Al₂Ga₅InN₈ (No. 115), silicon substitutional on nitrogen (next to 1 Al and 3 Ga), 1 out of 16 by TM -> net spin magnetization integrated over the cell 1 Bohr magnetons, largest atomic spin magnetic moment 0.171 Bohr magnetons
Cr₈N(100) surface (No. 136), t_film = 4.1 Å by HSE12 -> calculated bandgap energy 0.00 eV
Mn₄CoPt (No. 11) by PET-OMat-S (machine-learned potential) -> formation energy per atom -0.05 eV/atom
Fe₂LaSi, thin film exposing the (112̄0) face, roughly 8 angstroms thick, using the ordered phase's crystallographic axes by MS1 -> calculated bandgap energy 0.00 eV